* interstitial Si near the interface of Si4O5N2 on Si(001), 1.6 Å into the Si from interface 1, bonded to 5 Si at charge +2, bonded to 4 Si at charge -1: r²SCAN (remark: one site in one model; shallow levels aren't counted; the defect moves or rebonds away from this site) equilibrium charge state at E_F = E_VBM of Si 1 e, stable defect charge at the n-type limit of the Si gap (E_F = E_CBM) 0.00 e
* pristine TiN(100), surface Ti atom (bonded to 5 N and H, and to C of the adsorbate; 0.1 Å below the adsorbate-free surface's top heavy atom) beside the adsorbed product of the step AlMe2* → AlMe* + Me* (earlier: AlMe3 monomer dissociates at its bond to Me), adsorbed at a surface density of 0.86 × 10¹⁴ per cm²: r2SCAN ΔSCF on r2SCAN+rVV10 geometries (remark: its lab check passed, but had no case like this; the program warned about the relaxation's electronic state; the product may have lower forms) Ti 2p3/2 BE shift from the substrate signal 0.20 eV, Ti 2p3/2 BE shift from the substrate line (initial-state part only) 0.30 eV, Ti 2p3/2 core-level shift from the substrate line (final-state part only) -0.10 eV
* β-Si3N4(0001) terminated with 6.0 OH nm⁻² and 6.0 NH nm⁻², ordered monolayer of the silanetriol C7H10O3Si (O-H* + R-Si(OH)3 → O-Si(OH)2R* + H2O, R = benzyl), 2-molecule cell, 4 molecules/nm²: rev-vdW-DF2 (remark: this kind of calculation missed its lab check; such changes were mostly too negative; the silanes aren't cross-linked) Φ_coated − Φ_uncoated (step in E_vac at zero band bending) -1.18 eV
* amorphous CaMgSi2O6, reaction Ca-O + HF → Ca-F + H-O of one molecule with one Ca-O bond, at one 2.43 Å bond picked as typical, with the attacked Ca bonded to 7 O, and the leaving O to 1 Si and 3 Ca at angles of 105°, 110° and 117° to the bond: r2SCAN+rVV10 (remark: not checked against measurements; a learned potential made the glass; other bonds change too; the search is unsure in glasses with a metal) ΔE(free molecule + empty glass → pre-reaction complex) -0.74 eV
* Br-covered GaAs(110) at a coverage of 4.4 Br atoms/nm², starting from the clean surface, reaction HBr(g) → Br(surface) + 1/2 H2(g), surface unit cell of 1.35 nm²: rev-vdW-DF2//r2SCAN+rVV10 (remark: r2SCAN+rVV10 missed its lab check on metals; a rebuilt layer, which a real surface needn't reach) cumulative average reaction energy up to this coverage, starting from zero -1.07 eV
* Mo3Si [Pm-3n], free-standing 0.64 nm diameter [110] nanowire, 15 atoms per repeat, as Mo11Si4, 300 K, current along the wire: r²SCAN (remark: not checked against measurements; magnetic here, unlike the bulk, perhaps spuriously; functionals differ widely on its moments; its moments gain little, and may vanish with more k-points; very sensitive to the Fermi level) G_ball 0.902 G₀, conductance per unit cross-section in the ballistic limit 0.220 ×10¹⁵ S/m², bulk-normalized ballistic conductance per area 0.282, conductivity relative to bulk at the same constant relaxation time 0.0662, relative contribution of the majority spin channel to the total ballistic conductance 61 %
* gaseous SiH2Br, name: bromosilyl radical: binary-encounter-Bethe (BEB) theory on G0W0 levels//ωB97X-D3(BJ) (remark: not checked against measurements) electron-impact TICS at 70 eV 8.63 Å², electron-impact TICS at 100 eV 7.95 Å², electron-impact TICS at 200 eV 5.81 Å², electron-impact TICS at 500 eV 3.20 Å², electron-impact TICS at 1000 eV 1.89 Å²
* W_Ga + H near the interface of amorphous Al2O3 on amorphous InGaZnO4, 2.6 Å from interface 2 on the amorphous InGaZnO4 side: HSE06 (remark: one site in one model; its depth differs with its charge) net spin polarization N↑ − N↓ in charge state +4 0.00 μ_B
* Ir–ring bond cleavage in adsorbed Ir(cyclo[C(CH2)CHCHCHCH]) on Ir(100), giving Ir* and cyclo[C(CH2)CHCHCHCH]*: harmonic transition-state theory on RPBE//rev-vdW-DF2 (remark: an adsorbate's ring lies on the surface, and has nearly left its metal) log10 of the forward rate constant in s⁻¹ at 200 °C -3.5, log10 of the forward rate constant in s⁻¹ at 300 °C -0.5, log10 of the forward rate constant in s⁻¹ at 400 °C 1.5
* amorphous In-Zn oxide (In:Zn = 1:2), O atom (bonded to 1 In and 3 Zn; 2.50 Å from the defect) at interstitial H (charge -1; as a hydroxyl; nearest metals Zn at 2.5 Å, In at 2.8 Å, Zn at 2.9 Å, Zn at 3.1 Å and In at 3.1 Å): HSE06 on r2SCAN geometries (remark: such values missed their lab check; a learned potential made the glass; it may ionize in a larger cell; metals trap two of the electrons, and in HSE06 such forms are almost never as stable as charge +1) C_Q (e²qQ/h) of ¹⁷O 4.71 MHz
* pristine InP(110) surface, etch step *InCl + HCl(g) → *InCl-Cl + H (on 1 P), where Cl is shared with In (HCl splitting its H-Cl bond; once the site has reacted with 1 HCl), surface unit cell of 1.47 nm²: ωB97M-V//r2SCAN+rVV10 (remark: not checked against measurements; a higher saddle may lie on the way; the saddle covers only a later part of the step) activation barrier relative to the initial state 0.84 eV, saddle-point energy relative to the separated reactants -0.71 eV
* hydroxylated α-cristobalite SiO2(101) (single silanols, 4.9 OH/nm²), band of the Si-O stretch of OH bonded to Si (mixed with the bend of OH bonded to Si; motion of the slab's own bonds; the lower in wavenumber of 2 such; one mode per cell) at the reacting site before the step O-MoCl4* + H2O → O-MoCl3(OH)* + HCl (earlier: MoCl5 binds at O-H and loses Cl as HCl), 1.6 nm² supercell: PBEsol (remark: not checked against measurements) infrared band strength per cell for out-of-plane polarisation 31 km/mol
* zircon (ZrSiO4), Au_i diffusion, path: the lowest for long-range travel along one line, charge -1: HSE06 (remark: a rival form or path lies close; not checked against measurements) lowest principal value of the migration dipole tensor, P_saddle − ⟨P_ground⟩ with the ground state averaged over its orientations (positive when it dilates the lattice) -2.5 eV, intermediate principal value of the saddle-point elastic dipole tensor relative to the orientation-averaged ground state (positive = expansive) -1.3 eV, largest eigenvalue of ΔP_ij = P_ij(saddle) − ⟨P_ij(ground state)⟩ averaged over orientations (positive for lattice expansion) 11.6 eV
* SiH3Cl* → SiH2Cl* + H* elementary reaction on Si-terminated IrSi ((011) facet, axes b < a < c) with an Cl precoverage of 8.9 per nm², 1.57 nm² surface supercell: rev-vdW-DF2 (remark: the saddle has no imaginary mode on a rigid slab; DFT didn't follow the whole path) length of the breaking Si-H bond in the transition state 1.55 Å, transition-state net Bader charge of the adsorbate 0.13 e, ZPE difference between transition state and initial state -0.01 eV
* amorphous In-Ga oxide (In:Ga = 3:1), O atom (bonded to 4 In; 3.70 Å from the defect) at an O vacancy holding one H (charge +1; as H on metal; the missing O was bonded to 3 In and 1 Ga; nearest metals In at 2.1 Å, Ga at 2.2 Å, In at 2.2 Å, In at 2.5 Å and In at 3.4 Å): r²SCAN (remark: such values missed their lab check; a learned potential made the glass) C_Q (e²qQ/h) of ¹⁷O -1.84 MHz, asymmetry η_Q of the quadrupole coupling tensor 0.66
* reaction Hf(CH3O)(MeCp)2(CH3)* → Hf(cyclo[C(CH2)CHCHCHCH])(CH3O)(MeCp)(CH3)* + H* on Si-terminated HfSi(210) (axes b < c < a): harmonic transition-state theory on optB88-vdW//rev-vdW-DF2 (remark: the same calculation in rev-vdW-DF2 missed its lab check on barriers) log10 of the forward rate constant in s⁻¹ at 200 °C 3.1, log10 of the forward rate constant in s⁻¹ at 300 °C 4.7, log10 of the forward rate constant in s⁻¹ at 400 °C 5.9, log10 of the reactive sticking probability at 300 °C -0.1
* bare RuO2(110), ordered monolayer of the sulfonic acid C12H26O3S (R-SO3H → RSO3* + H*, R = dodecyl, H* on a surface anion), 3.4 molecules per nm², 2 per cell: optB88-vdW on rev-vdW-DF2 geometries (remark: this kind of calculation missed its lab check; r2SCAN+rVV10's magnetism here may be an artefact; such changes were mostly too negative; noisy by about 0.05 eV; without spin, though the layer may be magnetic) work function difference (coated minus uncoated) -0.11 eV
* the reaction CH3N(CH3)CH2CH* → N(CH3)2* + CH2CH* on Ni/Si-terminated NiSi(010) (axes b < a < c): rev-vdW-DF2 length of the breaking C-N bond in the transition state 2.35 Å, absolute value of the transition-state imaginary frequency, frozen slab 139 cm⁻¹, transition-state net Bader charge of the adsorbate -1.43 e, ZPE difference between transition state and initial state -0.16 eV
* reaction RuH(PF3)2* → RuH(PF3)* + PF3* on Ru/Si-terminated CsCl-type RuSi(110) precovered with 12.3 Si per nm², 0.97 nm² surface supercell: optB88-vdW//rev-vdW-DF2 (remark: the same calculation in rev-vdW-DF2 missed its lab check on clean surfaces' barriers; the surface itself rearranges) E_TS − E_IS, with the adsorbed reactant as initial state 1.04 eV, reverse activation barrier from the separately adsorbed products 0.68 eV, transition-state energy relative to that on the clean surface, both referenced to the gas phase -0.33 eV
* α-Al2O3(0001) slab with a fluorinated surface holding 10.2 F per nm², ligand transfer F* + HI → I* + HF, which hands I to a top Al atom (originally bonded to 2 O and 2 F), surface unit cell of 1.37 nm²: r2SCAN+rVV10 (remark: the starting site has a lower form) zero-point vibrational energy correction to the barrier from the adsorbed state -0.04 eV, zero-point contribution to the energy of the transition state above the separated reactants 0.01 eV, ZPE correction to the adsorption energy before reaction 0.04 eV, difference in zero-point vibrational energy between the separated products and the separated reactants 0.06 eV
* GaN (P63mc) with As on 1.39% of the N sites (6.1×10²⁰ cm⁻³), periodic array of neutral dopants, at the undoped r2SCAN lattice, no spin-orbit coupling: r²SCAN (remark: not checked against measurements) calculated mean in-gap impurity-band position ⟨E_IB⟩ − E_VBM 0.12 eV, calculated offset from the valence band maximum to the bottom of the in-gap dopant band 0.03 eV, calculated top of the impurity band in the band gap, measured from the valence band maximum 0.22 eV, occupancy of the in-gap impurity band 100 %, As character of the in-gap impurity band 19 %, contribution of the atoms neighboring As to the in-gap impurity band 14 %
* luzonite Ga0.75Al0.25As, substitutional Mn impurity at the Al site (MnAl), chemically ordered alloy, elemental reservoirs (Δμ_i = 0 for all species): r2SCAN with HSE06 band edges (remark: not checked against measurements) formation energy with the Fermi level at midgap 0.82 eV, stable charge state q at midgap E_F -1 e
* amorphous Ga-Zn mixed oxide with a molar Ga-to-Zn ratio of 1:5, Ga atom (with a share of the trapped electrons; neighbours O at 1.87, 1.91 and 1.96 Å; nearest metal Zn at 2.48 Å; 4.16 Å from the defect) at interstitial H (charge -1; as a hydroxyl; nearest metals Zn at 2.4 Å, Zn at 2.5 Å, Zn at 2.5 Å, Zn at 2.6 Å and Ga at 2.8 Å): HSE06 on r2SCAN geometries (remark: such values missed their lab check; a learned potential made the glass; metals trap two of the electrons, and in HSE06 such forms are almost never as stable as charge +1; includes a lasting rearrangement of the glass) ⁷¹Ga C_Q 21.6 MHz, asymmetry η_Q of the quadrupole coupling tensor 0.72
* reactant complex of the gas-phase protolysis Ir(CH2CHCHCH2)Cp + HCl → Ir(CH2CHCHCH2)Cl + CpH, spin-zero state: PBE0-D3(BJ)//ωB97X-D3(BJ) (remark: not checked against measurements) 298 K enthalpy referenced to the isolated reactants -35.9 kJ/mol